Computed values

Q: What does PBE give for the (11-20) face of CdMgS2 (P3m1, No. 156) (6.1-Å-thick slab)?
A: The electron affinity is 3.67 eV.

Task: estimate the PBEsol result for the (100) face of titanium dioxide(B) (C2/m, No. 12) (11.7-Å-thick slab).
Answer: mean distance to the nearest neighbour 1.835 Å, distance between the film's outermost nuclei 10.09 Å and shortest distance between two atoms 1.725 Å

Q: What does LDA give for molybdenum disilicide (MoSi2) (Fmmm, No. 69)?
A: The theoretical band gap is 0.00 eV.

Q: What does MS2 give for GaB3Sb4 (P-43m, No. 215)?
A: The energy of formation is 0.35 eV per atom.

Task: estimate the PBEsol result for the (110) surface of full-Heusler NbFe2Al (Fm-3m) (8.4 Å film) (remark: doubtful).
Answer: work function 4.55 eV

Task: estimate the rVV10 result for YGa3N4 (P-43m, No. 215).
Answer: theoretical widest gap near the Fermi level 1.310 eV and theoretical gap between filled and empty levels 1.310 eV

Task: estimate the LDA result for a neutral Fe vacancy in FePI (Pmn21) (24-atom cell) (remark: doubtful: the moment doesn't fit the electron count, so bands are partly filled on this k-mesh).
Answer: net spin moment of the cell 1.695 μB and largest spin moment on one atom 0.364 μB

Task: estimate the PBEsol result for a neutral Si monovacancy (V_Si) in Ru2LaSi2 (I4/mmm, No. 139) (25-atom supercell, elemental reference states).
Answer: defect formation energy 4.80 eV

Task: estimate the PBE result for Ta2YLaO8 (P2, No. 3).
Answer: theoretical widest gap near the Fermi level 3.986 eV and theoretical gap between filled and empty levels 3.986 eV

Q: What does rev-vdW-DF2 give for the (100) face of MgLiAs (P4/nmm, No. 129) (11.8-Å-thick slab)?
A: The work function is 3.91 eV.

Q: What does PBEsol give for a (0001) film of ScCd3 (about 7 Å thick, with Zn for the outermost Cd) (remark: doubtful)?
A: The density of states within about 0.2 eV of the Fermi level is 0.688 states/eV per atom.

Task: estimate the BLYP result for the (10-10) surface of SnSiGe2 (P63mc) (7.1 Å film, hydrogen-capped).
Answer: theoretical band gap 0.86 eV

Q: What does PBE+D3(BJ) give for a two-dimensional structure of Mo2WS6 (Cm, No. 8) (2-layer)?
A: The cleavage energy is 0.56 J/m².

Q: What does r2SCAN+SOC give for the (11-20) face of WC-type niobium nitride (8.8-Å-thick slab)?
A: The density of states within about 0.2 eV of the Fermi level is 0.537 states/eV per atom.

Task: estimate the PBEsol result for a neutral Cd-on-Sn antisite in Na2CdSn (P63/mmc) (32-atom cell, from the pure elements) (remark: doubtful).
Answer: defect formation energy 0.58 eV

Q: What does r²SCAN give for an As-on-S substitution (As_S) in Pb2SSe (R-3m, No. 166) (on 1 of 7 sublattice sites) (remark: doubtful: it includes the strain energy of another functional's geometry)?
A: The substitution energy is 1.88 eV.

Q: What does HSE06@PBE give for the (010) face of GeSiO4 (P21/c, No. 14) (6.5-Å-thick slab)?
A: The electron affinity is 5.03 eV.

Task: estimate the AM05 result for the (11-20) surface of MgCdSe2 (P3m1) (4.3 Å film).
Answer: ionization potential 6.19 eV

Q: What does PBEsol give for the (11-20) face of GaInNAs (P3m1, No. 156) (3.8-Å-thick slab)?
A: The electron affinity is 3.61 eV.

Task: estimate the PBE result for the (111) surface of GdTl3 (Pm-3m) (5.5 Å film).
Answer: theoretical band gap 0.00 eV

Task: estimate the PBEsol result for SnGe5 (Imm2).
Answer: density of states within about 0.2 eV of the Fermi level 0.034 states/eV per atom

Q: What does LDA give for a two-dimensional structure of ReVSe2S2 (remark: doubtful)?
A: The electron affinity is 4.41 eV.

Task: estimate the PBEsol result for the (100) face of perovskite yttrium chromite (8.3-Å-thick slab) (remark: not the ground state).
Answer: net moment 0.60 μB per atom

Task: estimate the PBEsol result for In3GaAs4 (Pm).
Answer: volume 26.8 Å³ per atom

Q: What does r2SCAN+D3(BJ) give for the (110) face of aluminum nitride (AlN) (F-43m, No. 216) (6.2-Å-thick slab)?
A: The ionization potential is 5.91 eV.
In experiments on AlN (P63mc), the ionisation energy is 9.5 eV (air-exposed epitaxial film, unchanged after sputter and anneal, synchrotron ARUPS).

Task: estimate the LDA result for the (110) face of Zr2HfCN2 (I4mm, No. 107) (9.2-Å-thick slab) (remark: doubtful: it includes the strain energy of another functional's geometry).
Answer: surface energy 1.90 J/m²

Q: What does r²SCAN give for GaInSSe (R3m, No. 160)?
A: The theoretical smallest direct gap is 1.122 eV.

Q: What does r²SCAN give for Si6C5Ge (Pmm2, No. 25)?
A: The lattice constant a is 3.125 Å, the lattice constant b is 9.853 Å and the lattice constant c is 4.531 Å.

Q: What does optB88-vdW give for the (010) face of platinum digermanide (PtGe2) (Pnnm, No. 58) (6.2-Å-thick slab)?
A: The density of states within about 0.2 eV of the Fermi level is 0.572 states/eV per atom.

Q: What does LDA give for a neutral Si monovacancy (V_Si) (site 3 of 4) in SnSi4C3Ge2 (P3m1, No. 156) (simulation box of 30 atoms)?
A: The density of states within about 0.4 eV of the Fermi level is 0.246 states/eV per atom.

Task: estimate the PET-MAD-S 1.6 (machine-learned potential) result for the (001) face of sodium hydride (NaH) (Fm-3m, No. 225) (7.2-Å-thick slab).
Answer: surface energy 0.28 J/m²

Q: What does PBEsol give for the (10-10) surface of ZrNiAl (P-62m) (5.9 Å film)?
A: The density of states within about 0.2 eV of the Fermi level is 0.925 states/eV per atom.